| crystal | system | functional | remark | result |
|---|---|---|---|---|
| regular Zr–O bond near the interface between amorphous SiO2 and amorphous ZrO2 on top of it | 2.1 Å into the amorphous ZrO2 from interface 1, total charge 0, reaction: Zr-O + H2O → Zr-OH + H-O | HISS | one path at one site in one model; the bonds that change differ from those named; an end point may not be fully relaxed; may include a change elsewhere in the stack; more than one step, with one saddle converged; not checked against measurements | forward barrier 2.10 eV |
| non-crystalline In–Ga–Zn oxide with [In]:[Ga]:[Zn] = 4:2:3 | O atom (bonded to 2 In and 1 Zn; 3.29 Å from the defect) at an O vacancy (charge +2; the missing O was bonded to 1 In, 1 Ga and 1 Zn; nearest metals Zn at 2.2 Å, In at 2.2 Å, Ga at 2.3 Å, Zn at 3.3 Å and In at 3.4 Å) | LAK on r²SCAN geometries | such values missed their lab check; a learned potential made the glass | quadrupole coupling C_Q of ¹⁷O 4.48 MHz |